Compound & Space group & Theory & Formation energy [eV per atom] \\
\hline
LuSeBr & Pmmn & HSE06+D3 & -2.06 \\
C$_2$CaN$_2$S$_2$ & C2/c, monoclinic & r2SCAN meta-GGA & -0.52 \\
BF$_4$Ga & I$\bar{4}$2m, tetragonal & r2SCAN+rVV10 & -2.62 \\
As$_2$CrFeNa & I$\bar{4}$m2, tetragonal & r2SCAN meta-GGA & -0.32 \\
Ag$_3$Br$_2$RbSe & Cmme, orthorhombic & r2SCAN meta-GGA & -0.67 \\
Be(BF4)F & C2 & r2SCAN+rVV10 & -3.21 \\
BeLi$_2$Se$_2$ & I$\bar{4}$2d, tetragonal & r2SCAN+rVV10 & -1.16 \\
AuLaSn & P6$_3$mc, hexagonal & r2SCAN meta-GGA & -0.96 \\
Ba2BiScO6 & Fm-3m & r2SCAN meta-GGA & -2.68 \\
Mo$_2$S$_9$TeZr$_3$ & P312, trigonal & r2SCAN+rVV10 & -1.39 \\
AsIrS & Pca2$_1$, orthorhombic & r2SCAN+rVV10 & -0.72 \\
Ba$_4$ORbSb$_3$ & I4/mcm, tetragonal & r2SCAN+rVV10 & -1.57 \\